Simulation summary

At the r²SCAN level, orthorhombic InPS3 (space group No. 71) shows a V/N of 24.9 Å^3/atom. According to GGA-PBEsol, hexagonal TiNbAl (space group No. 194) (shear strain of +2.4% between the [11-20] and [1-100] directions) has a theoretical band gap Eg of 0.00 eV. According to r²SCAN, Al2GeO5 (space group Cmcm) (remark: without LO-TO splitting) has a highest-frequency Γ mode without LO–TO splitting of 922 cm-1. At the GGA-PBEsol level, AlAs (aluminium arsenide) (+1.5% (110) biaxial strain, out-of-plane dimension fixed) shows an E_strained − E_unstrained of 5.387 meV/atom and an average of the two in-plane principal stresses (tension taken as positive) of 2.464 GPa.